Simulation summary

Formula	Symmetry	Functional	Result
Ti3VSb2(PO4)6	R3	r2SCAN+U	V/N 13.4 Å³ per atom
ordered Cd0.8Zn0.2S	R3m	r2SCAN	elastic constant C11 91.1 GPa; elastic constant C12 47.9 GPa; elastic constant C13 44.8 GPa; elastic constant C33 107 GPa; elastic constant C44 15.9 GPa; elastic constant C14 -7.8 GPa